DFT results

With r²SCAN, we obtain for ScCu2Zn (Fm-3m) a density of states N(E) averaged over approximately EF ± 0.2 eV of 0.575 states/eV per atom, a Fermi velocity averaged over the Fermi surface of 5.282 10⁵ m/s, a Hill-averaged shear modulus GH of 34.08 GPa, a Hill Young's modulus EH of 92.75 GPa, a C11 of 138.7 GPa and a C12 of 97.10 GPa. Calculations on orthorhombic GeSi6C (Amm2) with HSE yield a density of states N(E) averaged over approximately EF ± 0.2 eV of 0.028 states/eV per atom. With MS2, we obtain for Ir7Hg (Fm-3m) (-1.5% biaxial strain in the (111) plane, other dimensions held) a density of states N(E) averaged over approximately EF ± 0.2 eV of 0.957 states/eV per atom, an E_strained − E_unstrained of 18.20 meV per atom and a ⟨σ∥⟩ (tension positive) of -13.81 GPa. With SCAN+rVV10, we obtain for trigonal GaAl3N3As (P3m1) a density of states N(E) averaged over approximately EF ± 0.2 eV of 0.100 states/eV per atom.